Q: What does PBEsol on HSE06 geometries give for Na$_{\mathrm{Mg}}$-Ti$_{\mathrm{Mg}}$ in periclase (MgO) (charge -1, spin 1, about C2v symmetry, nucleus: Ti with 6 O at 2.13 to 2.20 Å, part of the defect and with the most spin) (remark: transition-metal guests' couplings missed their lab check; the orbital term is left out, and may be large)?
A: The A$_{dip}$(⁴⁷Ti) (A∥ = A$_{iso}$ + 2A_dip) is -6.96 MHz.

Q: What does HSE06 hybrid DFT give for Mo on Ti's site in rutile TiO2 [P42/mnm] (charge -1, spin 3/2, about D2h symmetry, nucleus: Ti with 6 O at 1.90 to 2.01 Å, 2.95 Å from the atom with the most spin, mean of 2 alike) (remark: hardly checked against measurements for such a metal; the orbital term is left out, and may be large)?
A: The A$_{dip}$(⁴⁷Ti) (A∥ = A$_{iso}$ + 2A_dip) is -0.14 MHz.